fluorinated bixbyite-type Y₂O₃(111) with 3.1 F atoms/nm² in bridge sites, surface F atom (bonded to 3 Y; 0.3 Å above the adsorbate-free surface's top heavy atom) beside reacted SiMe3Cl (split into C3H9Si (on O) and Cl (on Y)), coverage 0.52 per nm² | r²SCAN+rVV10 (remark: other products may be lower) | shortest F–Y bond 2.38 Å | longest F–Y bond length 2.43 Å